Calculated properties

Pd5Pt2Zn intermetallic in Pbam / DFT (r2SCAN) / Pd–Zn nearest-neighbor distance 2.69 Å / Pd–Pt nearest-neighbor distance 2.71 Å
Hf2ZrZn in P4mm / DFT (r2SCAN) / interband part of Im ε(ω) at a photon energy of 3 eV 13 / interband part of Im ε(ω) at a photon energy of 5 eV 8.8
yttrium indium germanide (YInGe) in Cmcm / DFT (r2SCAN) / electric field gradient Vzz at Y 1.36 ×10²¹ V/m² / ηQ(Y) 0.89 / electric field gradient Vzz at In -10.7 ×10²¹ V/m² / ηQ(In) 0.44 / magnitude of CQ(In) 199 MHz / frequency of the uppermost In NQR line 32.6 MHz
BaMg(SeO4)2 in R-3 / hybrid DFT (HSE06) / calculated smallest direct band-gap energy Eg,dir 5.97 eV / calculated Eg^SOC 5.91 eV
magnesium aluminum sulfide (MgAl4S7) in Pmn2_1 / DFT (r2SCAN) / Al–S nearest-neighbor distance 2.23 Å / Mg–S nearest-neighbor distance 2.43 Å
NaSrBO3 in P21/c / DFT (r2SCAN) / volume 12.1 Å^3/atom
NaEuPd4 in F-43m / DFT (r2SCAN) / avg. Bader vol. (Na) 8.7 Å^3 / avg. Bader vol. (Eu) 19.2 Å^3 / avg. Bader vol. (Pd) 21.0 Å^3
barium calcium aluminum germanide (Ba2CaAlGe2) in Ibam / DFT (r2SCAN) / site-projected magnetic moment of Ba 0.09 μ_B / site-projected magnetic moment of Ca 0.04 μ_B / site-projected magnetic moment of Al 0.03 μ_B
Cs5AsS4Cl2 in Amm2 / r2SCAN+rVV10 / electron density-of-states effective mass 2.3 m₀ / conduction band effective density of states Nc at 300 K 8.6e+19 cm^-3 / gap to the next-higher conduction band 1.47 eV / mh 4.8 m₀ / effective hole mass for density of states calculations 13 m₀ / effective density of states for holes at T = 300 K 1.2e+21 cm^-3
cerium manganese gallium sulfide (Ce3MnGaS7) in P6_3 / r2SCAN shifted to the HSE06 gap / RI (long-wavelength limit) 2.38 / ε∞ 5.69 / real part of the complex refractive index at 589 nm 2.48 / optical anisotropy Δn in the long-wavelength limit 0.009 / birefringence at 589 nm 0.011 / V-number 18
LuScNi4 intermetallic in F-43m / DFT (r2SCAN) / avg. Bader vol. (Lu) 13.9 Å^3 / avg. Bader vol. (Sc) 10.8 Å^3 / avg. Bader vol. (Ni) 14.6 Å^3
K2SrCdSb2 in Pmc21 / hybrid DFT (HSE06) / calculated band gap Eg 0.90 eV